First-principles data

We ran LAK on r²SCAN geometries on an O atom (bonded to 1 In, 1 Ga and 1 Zn; to 1 In, 1 Ga and 2 Zn without the defect; 3.28 Å from the defect) at an O vacancy (charge +2; the missing O was bonded to 1 In, 1 Ga and 2 Zn; nearest metals Ga at 2.0 Å, Zn at 2.1 Å, Zn at 2.2 Å, In at 2.4 Å and Ga at 3.5 Å) in amorphous form of InGaZnO4 (remark: such values missed their lab check; a learned potential made the glass) and found that its ¹⁷O QCC (C_Q) is 3.95 MHz.
When gaseous AlCl (name: aluminium monochloride) is calculated with CCSD(T)//ωB97X-D3(BJ) (remark: not checked against measurements; more diffuse functions might bind the anion more), the EA (adiabatic) is 0.14 eV and the anion vertical electron detachment energy (VEDE) is 0.23 eV.
When the O-site N dopant in amorphous InGaZnO (In/Ga/Zn = 1/1/2) (O site, d(O–Zn) = 1.94, 2.00 Å, d(O–In) = 2.12 Å and d(O–Ga) = 2.14 Å in the defect-free cell) is calculated with HSE06 (remark: a learned potential made the glass; not checked against measurements, and a related check on crystals missed; one site in one model), the energy change on filling the oxygen vacancy from ½N2 (charge 0 before and -1 after, Fermi level at the conduction band edge, negative if favourable) is 0.00 eV and the energy change on filling the oxygen vacancy from ½N2 (charge +2 before and -1 after, Fermi level at the conduction band edge, negative if favourable) is -1.17 eV.
We ran r²SCAN+rVV10 on an SnS-type monolayer of SnS (at +2% strain along the armchair axis with the other axis held, relaxed from a polar start) (remark: not checked against measurements) and found that its length of the armchair lattice vector is 4.423 Å, its zigzag lattice parameter a_zz is 3.965 Å, its height difference h between the uppermost and lowermost atomic planes is 2.94 Å, its metal off-centring along the armchair axis is 0.476 Å, its in-plane 2D polarization is 366 pC/m and its effective charge from the dipole moment per metal atom divided by its polar displacement is 4.2 e.
We ran HSE06 on a La-for-Ti substitution (La(Ti)) in rhombohedral TiBaO3 (remark: a further charge may be stable; not checked against measurements) and found that its highest stable charge state is 0.00 e and its lowest stable defect charge state is -1 e.
We ran RPBE ΔSCF on r²SCAN+rVV10 geometries on a Zr atom (bonded to 4 Cl, and to O and Ru of the surface) of intact adsorbed ZrCl4 on O-precovered Ru(0001) (0.25 ML, hcp sites, 2×2) (surface coverage 0.99 nm⁻²) (remark: its lab check passed, but had no case like this; its calibration, in a metal, may not carry over; less sure for a transition metal in a compound) and found that its Zr 3d5/2 core-level binding energy relative to E_F (calibrated against one experimental peak) is 180.74 eV.
We ran r2SCAN on SiGe (F-43m) with In on 3.12% of the Ge sites (7.3×10²⁰ cm⁻³) (ordered alloy, periodic array of neutral dopants, at the undoped r2SCAN lattice) (remark: the same calculation in HSE06 missed its lab check) and found that its SOC correction to m*_opt for the undoped host with rigid bands filled to the same hole density is 8 %.
We ran r²SCAN+rVV10 on the reaction Si-F + H2O → Si-OH + HF of one molecule with one Si-F bond in fluorinated silicate glass (SiOF) containing 7 at.% F (Si36F8O68 cell) (attack at a single representative 1.58 Å bond, on a four-coordinate Si with F at 1.58 Å and O at 1.60, 1.60 and 1.63 Å, departing F bound to 1 Si) (remark: barely checked against measurements; the glass is a bond-switching model; probably about 0.2 eV too low, to judge by coupled cluster on molecules) and found that its ΔE‡ (relative to the separated gas molecule and glass) is 0.89 eV and its ΔE‡ relative to the molecule's lowest minimum beside the bond is 1.40 eV.
When the band of the Ge-H stretch of GeH bonded to three Ge (3 modes per cell) at the reacting site after the step Ge-H* + Hf(NMe2)4 → Ge-Hf(NMe2)3* + HNMe2 on Ge(100)-(2×1), with one H on each dimer atom (1.3 nm² cell) is calculated with rev-vdW-DF2 (remark: not checked against measurements; the product may have lower forms), the I_IR per cell (E ⊥ surface) is 62 km/mol.
We ran HSE06 on the vacancy-vacancy pair (Va(O)–Va(O)) in HfSiO4 in No. 141 (charge +1, spin 1/2, about C2v symmetry, nucleus: O with 1 Si at 1.65 Å and 2 Hf at 2.10 to 2.25 Å, 3.81 Å from the atom with the most spin, mean of 2 alike) and found that its isotropic hyperfine interaction with the oxygen-17 nucleus is -4.17 MHz, its ¹⁷O anisotropic hfi parameter (A∥ − a)/2 is -1.49 MHz, its spin density integrated over the atom's Voronoi cell is 0.032 electrons and its integrated p spin density inside the atomic PAW sphere is 0.003 electrons.
When SiH3Cl on an otherwise clean W(110) surface (not dissociated, surface concentration 0.88E14 cm-2) is calculated with r²SCAN+rVV10 (remark: at best metastable, as a reacted form is lower in r2SCAN+rVV10), the shortest Si(adsorbate)-W(surface) bond length is 2.50 Å, the shortest H(adsorbate)-W(surface) bond length is 1.81 Å, the largest Si-H bond length change upon adsorption is 0.259 Å and the largest Si-Cl bond length change upon adsorption is -0.005 Å.
We ran HSE06 on r²SCAN geometries on P-4m2 Si3Ge doped with 1.5×10²¹ cm⁻³ Sb (4.17% of the Si sites) (ordered alloy, periodic array of neutral dopants, site beside 2 Si and 2 Ge, at the undoped r2SCAN lattice, site symmetry mm2, no spin-orbit coupling) (remark: not checked against measurements; another form is close in energy, and other methods may prefer it) and found that its v_doped/v_undoped (band velocity at the Fermi surface, supercell folding corrected) is 1.01, its spectral weight retained by the unfolded band at E_F is 96 %, its Sb character of the band at the Fermi surface is 8.3 % and its fraction of the band on the replaced host atom prior to doping, at the Fermi surface is 3.0 %.
When interstitial O in amorphous In2O3 (at a site where it rests at charge 0 as a peroxide ion, with O bonded to In at 2.13 Å, In at 2.32 Å, and O bonded to In at 2.18 Å, In at 2.20 Å, In at 2.47 Å) is calculated with r2SCAN (remark: a learned potential made the glass; not checked against measurements, and a related check on crystals missed; a single hole may be bound too weakly; one site in one model), the (−/2−) double acceptor level below the conduction band is 0.56 eV and the (−/2−) double acceptor level above the valence band is 0.43 eV.
When H atom transfer from adsorbed AlH(CH3)Cl to the Al-terminated θ-CuAl2(001) surface, leaving Al(CH3)Cl* is calculated with harmonic transition-state theory on RPBE//rev-vdW-DF2, the log10 k_fwd (s⁻¹) at 200 °C is 8.3, the log10 k_fwd (s⁻¹) at 300 °C is 9.1, the log10 k_fwd (s⁻¹) at 400 °C is 9.7, the lg(k_rev/s⁻¹) at 300 °C, site-normalised, unit coverages is 10.3 and the common logarithm of the reaction probability per molecule striking the surface from the gas at 300 °C is 0.0.
We ran ωB97X-D3(BJ) on gaseous Sc(OMe)2⁺ (singlet, cation of: dimethoxoscandium) and found that its Sc Hirshfeld charge is 1.23 e and its Hirshfeld charge on each methoxy ligand is -0.11 e.
When BiLi in No. 123 is calculated with PBEsol (remark: not checked against measurements), the areal ballistic conductance for transport normal to the (001) plane is 0.479 ×10¹⁵ S/m², the areal ballistic conductance for transport normal to the (100) plane is 0.775 ×10¹⁵ S/m², the areal ballistic conductance for transport normal to the (110) plane is 0.877 ×10¹⁵ S/m², the areal ballistic conductance for transport normal to the (101) plane is 0.735 ×10¹⁵ S/m², the areal ballistic conductance for transport normal to the (111) plane is 0.851 ×10¹⁵ S/m² and the orientation-averaged ballistic conductance per unit area is 0.768 ×10¹⁵ S/m².